1. bcc-W(110)/fcc-Cu(111) interface at an interfacial C coverage of 7 atoms nm⁻², layers listed bottom to top, 14:18 commensurate supercell, up to 1.3% strain, close-packed directions misaligned by 6° between successive crystals: DFT-r2SCAN (remark: an idealized interface; a lower structure may exist) net areal charge of the C from Bader (QTAIM) partitioning -9.9 e/nm²